Computed values

Calculations on the reaction Si-H* + GeCl4 → Si-Cl* + GeHCl3 on Si0.5Ge0.5(100)-(2×1), with one H on each dimer atom (1.22 nm² cell) with r2SCAN+rVV10 (remark: one random arrangement of the alloy) yield a d$_{TS}$(Si–Cl) of the bond formed in the reaction of 2.73 Å, a d$_{TS}$(Ge–H) of the bond formed in the reaction of 1.66 Å, a Si–H separation at the saddle point for the bond that breaks of 1.69 Å and a lower bound for the imaginary normal-mode frequency of the first-order saddle point of 143 1/cm.